Computed values

Q: What does HSE give for YAg₂Si₂ (I4/mmm, No. 139)?
A: The mean density of states in a window of roughly ±0.2 eV centred on E_F is 0.173 states/eV per atom, the Voigt–Reuss–Hill shear modulus is 57.47 GPa, the polycrystalline Young's modulus (Hill) is 145.2 GPa, the single-crystal elastic constant C11 is 162.1 GPa, the single-crystal elastic constant C12 is 68.89 GPa and the single-crystal elastic constant C13 is 70.85 GPa.

Q: What does r2SCAN-L give for Y2B3C (Imm2)?
A: The mean density of states in a window of roughly ±0.2 eV centred on E_F is 0.232 states/eV per atom.

Task: estimate the WC result for La₄Ag₃Zn (P4/mmm, No. 123) (under an applied pressure of 8 GPa).
Answer: mean density of states in a window of roughly ±0.2 eV centred on E_F 0.994 states/eV per atom

Task: estimate the LDA result for GaSb₃As₄ (P3̄m1, No. 164).
Answer: mean density of states in a window of roughly ±0.2 eV centred on E_F 0.392 states/eV per atom

Q: What does mBEEF give for LaYBi₂ (R3̄m, No. 166) ((101̄0) biaxial strain, ε = -1%)?
A: The mean density of states in a window of roughly ±0.2 eV centred on E_F is 0.128 states/eV per atom.

Task: estimate the WC result for Ta3Se (Pm-3n).
Answer: mean density of states in a window of roughly ±0.2 eV centred on E_F 0.514 states/eV per atom

Task: estimate the GGA-PBEsol result for Ti₅VC₃ (P31m, No. 157).
Answer: mean density of states in a window of roughly ±0.2 eV centred on E_F 1.013 states/eV per atom

Task: estimate the r2SCAN+SOC result for YB2 (C2/m) (on the lattice of YC2).
Answer: mean density of states in a window of roughly ±0.2 eV centred on E_F 0.302 states/eV per atom

Task: estimate the HSE result for Y₂NiGe (Amm2, No. 38).
Answer: mean density of states in a window of roughly ±0.2 eV centred on E_F 0.397 states/eV per atom and ⟨v_F⟩ 3.791 10⁵ m/s

Q: What does AM05 give for YCo₂P₂ (I4/mmm, No. 139) (-2.4% equibiaxial strain in (100), other strain components zero)?
A: The mean density of states in a window of roughly ±0.2 eV centred on E_F is 0.545 states/eV per atom, the spin polarization P close to the Fermi level is -13.48 % and the maximum spin magnetic moment on a single atom is 0.547 Bohr magnetons.

Task: estimate the PBEsol+SOC result for TbRu₂B₂ (I4/mmm, No. 139).
Answer: mean density of states in a window of roughly ±0.2 eV centred on E_F 1.687 states/eV per atom, maximum spin magnetic moment on a single atom 5.758 Bohr magnetons and max. abs. orbital moment on a single atom 1.476 Bohr magnetons

Q: What does r²SCAN give for Ta2Nb2CN (P3m1) (+2% biaxial strain in the (0001) plane)?
A: The mean density of states in a window of roughly ±0.2 eV centred on E_F is 0.385 states/eV per atom, the strain energy per atom is 15.44 meV per atom and the mean in-plane normal stress in the tension-positive convention is 8.743 GPa.